## GaSF in Pnnm, free-standing 2D crystal, layer number N = 1
rVV10 results
E_vac − E_CBM: 5.10 eV

## BiSb3Te6 in Imm2, (100) slab, 4.3 Å slab
HSE06 results
remark: doubtful
DOS near EF (about ±0.2 eV): 0.321 states/eV per atom